dilithium tetrachlorozincate (Li2ZnCl4) (I-42m), wavelength: 2090 by crystal optics for second-harmonic generation (r2SCAN+rVV10's bands, shifted to HSE06's gap) => birefringence at 2090 nm 0.010, shortest wavelength generated by phase-matched frequency doubling 701 nm